{"compound": "cuprite Cu2O", "system": "Cl dopant on an O site, spin magnetic moments of 1 and 0 μB in charge states 0 and -1, respectively, metastable in charge state 0", "method": "HSE06", "remark": "it has rearranged away from the named sites; one charge is never the lowest (negative U); one vibration describes it poorly; such barriers missed their lab check, and real ones can be far lower", "Marcus capture barrier (electron capture at charge 0) [eV]": 1.19, "Marcus capture barrier (hole capture at charge -1) [eV]": 0.22}
{"compound": "cubic ZnS", "system": "Cr at an interstitial site", "method": "HSE06", "remark": "a lower state may be missing; less sure for a partly filled d or f shell; the host's gap may be too narrow; this method missed its lab check", "transition level above valence band (+2/+1) [eV]": 1.04, "transition level below conduction band (+2/+1) [eV]": 2.34}
{"compound": "polar o-phase (Pca21) Hf0.5Zr0.5O2 (111) layer between two grounded Pt (111) contacts", "system": "6 cation planes thick, ordered alloy, fcc Pt strained to fit the film, abrupt single-domain model, polarization counted from cubic fluorite, with Si in place of all the outermost cations at its top interface", "method": "r²SCAN+rVV10", "remark": "not checked against measurements; an electrode reconstructed; rough, as the potential in the film isn't linear", "difference between the polarities in the two interfaces' mean electron barrier (polarized up minus down) [eV]": -0.98}
{"compound": "α-cristobalite SiO2(101) with 4.9 single silanols per nm²", "system": "band of the bend of OH bonded to Si (the higher in wavenumber of 2 such; one mode per cell) at the reacting site after the step O-H* + SiMe3(OEt) → O-SiMe2(OEt)* + CH4, 1.6 nm² cell", "method": "GGA-PBEsol", "remark": "not checked against measurements; the product may have lower forms", "infrared intensity (per cell, field normal to the surface) [km/mol]": 4.5}
{"compound": "indium on the hafnium site near the interface of a-HfO2 on a-InGa3Zn2O8", "system": "in a-HfO2 at 1.8 Å from interface 1, site with 6 bonds to O, E_F set at the a-InGa3Zn2O8 valence-band edge, against tetragonal In and hcp Hf phases", "method": "r²SCAN", "remark": "one site in one model; not checked against measurements", "formation energy (charge +1) [eV]": 6.39, "formation energy (charge 0) [eV]": 7.47, "formation energy (charge -1) [eV]": 8.03}
{"compound": "O diffusion into the Pt(111) surface", "system": "adsorbed oxygen at 14.8 atoms per nm² (7 per cell), only the most loosely bound atom below the surface, moving from its most favorable site at most 2.15 Å deep to the most favorable one between 2.15 and 4.3 Å deep", "method": "RPBE + harmonic transition-state theory on rescaled rev-vdW-DF2 geometries and vibrations", "remark": "not checked against measurements; a host atom moved far off its site; metastable, as a structure with a displaced host atom lies lower; the saddle leads to a state with a displaced host atom", "log10 of the rate constant in s⁻¹ (200 °C)": -3.5, "log10 of the rate constant in s⁻¹ (300 °C)": -0.6, "log10 of the rate constant in s⁻¹ (400 °C)": 1.5}
{"compound": "a-In–Ga–Zn–O with cation ratio In:Ga:Zn = 2:3:1", "system": "O atom (bonded to 2 Ga and 1 Zn; 3.61 Å from the defect) at an O vacancy holding two H (charge +2; as one H on metal and a hydroxyl; the missing O was bonded to 2 In and 2 Ga; nearest metals Ga at 1.9 Å, Ga at 2.4 Å, In at 2.5 Å, In at 3.0 Å and In at 3.4 Å)", "method": "r²SCAN", "remark": "such values missed their lab check; a learned potential made the glass", "quadrupole coupling C_Q of ¹⁷O [MHz]": 4.45, "field-gradient asymmetry η": 0.38}
{"compound": "beta-Ga2O3", "system": "Mo dopant on a Ga site, Ga site type: 6 × O at mean 2.00 Å, spin polarization 0 μB at q = +3 and 1 μB at q = +2, metastable minimum used for q = +3", "method": "DD-r²SCAN", "remark": "such barriers missed their lab check, and real ones can be far lower", "Marcus capture barrier (electron capture at charge +3) [eV]": 1.62}
{"compound": "clean m-HfO2(-111)", "system": "surface Hf atom (bonded to 6 O, and to C of the adsorbate; 0.7 Å below the adsorbate-free surface's top heavy atom) beside the adsorbed product of the step GaEt3 → GaEt2* + Et*, θ = 0.76 nm⁻²", "method": "HSE06 ΔSCF on r²SCAN+rVV10 geometries", "remark": "its lab check passed, but had no case like this; the product may have lower forms; less sure for a transition metal in a compound", "core-level Hf 4f7/2 binding-energy shift (relative to the substrate's own line) [eV]": -0.50}
{"compound": "Ru_i in amorphous Nb2O5", "system": "net charge +3, mean of the cells", "method": "DD-PBE0 on r²SCAN geometries", "remark": "not checked against measurements; a learned potential made the glass; a lower path may be missing", "barrier to migrate 10 Å from its lowest site [eV]": 2.01}
{"compound": "SiO2 on (001)-oriented Si with 1.5% compressive biaxial strain applied", "system": "O atom (bonded to 2 Si at 1.60 to 1.64 Å with an angle of 142°; 2.7 Å from the defect's centre; 1.7 Å into the Si from the interface) at interstitial O (charge 0; 0.1 Å into the Si from the interface) in a stack", "method": "r²SCAN ΔSCF on HSE06 geometries", "remark": "atoms' shifts narrowly missed their lab check; one small model of the interface; includes this model's interface dipole", "core-level O 1s binding-energy shift (relative to the mean line inside the amorphous SiO2 without the defect) [eV]": -1.33}
{"compound": "N/Rh(100) with 10.5 N atoms nm⁻² adsorbed on the originally clean surface", "system": "reaction NH3(g) → N(surface) + 3/2 H2(g), A = 1.15 nm² per surface cell", "method": "rev-vdW-DF2//r²SCAN+rVV10", "remark": "r2SCAN+rVV10 missed its lab check; a rebuilt layer, which a real surface needn't reach; r2SCAN+rVV10's magnetism here may be an artefact", "mean reaction energy (from zero up to this coverage) [eV]": 0.77}
{"compound": "C grain-boundary diffusion in the Σ = 11 (113)[1-10] symmetric tilt GB of FCC Ag", "method": "GGA-PBEsol", "remark": "the same calculation in r2SCAN missed its lab check", "migration barrier of the interstitial C (along [1-10]) [eV]": 0.87, "migration barrier of the interstitial C (along [33-2]) [eV]": 1.07}
{"compound": "H3PO4-mediated Ge–O bond scission in the GeO2 model cluster Ge(OH)3-OGe(OH)3 in water", "system": "no added explicit waters, c(etchant) = 1 mol dm⁻³, via an associative pathway", "method": "PBE0-D3(BJ)/SMD//B3LYP-D4", "remark": "this method missed its lab check", "Gibbs energy barrier at 25 °C (largest rise from the reactants or any minimum reached first) [kJ/mol]": 41.6, "log10 of the Eyring rate per bond in s⁻¹ (25 °C, 1 mol/L of etchant)": 5.5}
{"compound": "aqueous cleavage of the Si-O bond of Si(OH)3-OB(OH)3⁻ (a cluster model of borosilicate glass) by HF with H3PO4", "system": "3 additional explicit water molecules, 1 M preassociated etchant, associative pathway", "method": "PBE0-D3(BJ)/SMD//B3LYP-D4", "remark": "this method missed its lab check; in ωB97M-V/SMD it lies below a neighboring minimum, so is no barrier from that side", "Gibbs energy of the second transition state relative to the separated reactants (H transfer, 25 °C) [kJ/mol]": 6.2}
{"compound": "the gas-phase protolysis SiH3CH3 + H2 → SiH4 + CH4", "method": "PW6B95-D3(BJ)//ωB97X-D3(BJ)", "reaction enthalpy at 298 K [kJ/mol]": -18.6}
{"compound": "wurtzite GaN", "space_group": "P63mc", "system": "Na on Ga's site, charge +1, C3v symmetry, atom: the defect's Na, with 4 N as neighbours", "method": "r²SCAN", "remark": "the ground state's spin is unsure", "single-atom (Einstein) wavenumber (stiffest axis, with all other atoms held) [cm-1]": 282, "single-atom (Einstein) wavenumber (middle axis, with all other atoms held) [cm-1]": 278, "single-atom (Einstein) wavenumber (softest axis, with all other atoms held) [cm-1]": 253}
{"compound": "SiC", "space_group": "P6_3mc, No. 186", "system": "C interstitial at the Si core of the vacancy-type Frank partial, 4H, 1/4[0001] Burgers vector, ⟨11-20⟩ line, (0001) fault, lowest core configuration found, one defect per 12.3 Å of dislocation line", "method": "r²SCAN", "remark": "this method missed its lab check in Si; may include the metastable core's own relaxation", "binding energy to the dislocation (positive if they attract, Fermi level 0.57 eV above the valence band) [eV]": 5.28, "binding energy to the dislocation (positive if they attract, Fermi level 1.74 eV above the valence band) [eV]": 5.83}
{"compound": "CuAu-I ordered In0.5Ga0.5As", "space_group": "P-4m2, No. 115", "system": "Re dopant on a Ga site, spin magnetic moments of 1 and 0 μB in charge states +1 and 0, respectively", "method": "HISS", "remark": "such values missed their lab check", "emission width at 0 K (electron capture at charge +1) [eV]": 0.10, "emission width at 0 K (hole capture at charge 0) [eV]": 0.10}
{"compound": "β-ZrF4(100) with one added ZrF4 unit", "system": "reaction Zr* + 4 F* + H2O(g) → ZrF3(OH)(g) + HF(g) at the added Zr atom (originally bonded to 6 F), 1.54 nm² cell", "method": "r²SCAN+rVV10", "remark": "this method missed its lab check on which materials etch", "overall reaction energy per atom removed [eV]": 2.56}
{"compound": "3-atom Zn cluster on bare β-Mo2N(001)", "system": "unreacted with the surface", "method": "GGA-PBEsol", "remark": "the same calculation in r2SCAN+rVV10 missed its lab check", "energy of the heaped or upright form less the flat-lying form [eV]": 1.55}
{"compound": "a-In–Ga–Zn–O with cation ratio In:Ga:Zn = 4:1:1", "system": "O atom (bonded to 2 In and 1 Ga; 3.89 Å from the defect) at interstitial H (charge -1; as H on metal; nearest metals Zn at 1.8 Å, In at 1.8 Å, Zn at 3.2 Å, Ga at 3.4 Å and Ga at 3.7 Å)", "method": "HSE06 on r²SCAN geometries", "remark": "such values missed their lab check; a learned potential made the glass; usually not the lowest form at this charge; includes a lasting rearrangement of the glass", "quadrupole coupling C_Q of ¹⁷O [MHz]": 5.63}
{"compound": "formation of [Sb(C2H4NO2)(OH)5]⁻ and H2O from [Sb(OH)6]⁻ and C2H5NO2 in aqueous media", "system": "ligand, in any protonation state: glycinate", "method": "r²SCAN-D4/SMD//B3LYP-D4 with 12 explicit outer waters", "remark": "not checked against measurements, and ωB97M-V/SMD's mean absolute error on binding constants is 2.5 log units", "log10 of the equilibrium constant at 25 °C": -4.0}
{"compound": "native-oxide Si-H bond rupture by H3PO4 in aqueous media (Si(OSiH3)3-H cluster model of the oxide on silicon)", "system": "explicit solvation by 3 further H2O, 1 mol dm⁻³ etchant, by an associative mechanism", "method": "ωB97M-V/SMD//B3LYP-D4", "remark": "this method missed its lab check", "electronic energy of the intermediate relative to the separated reactants (adduct) [kJ/mol]": -12.4}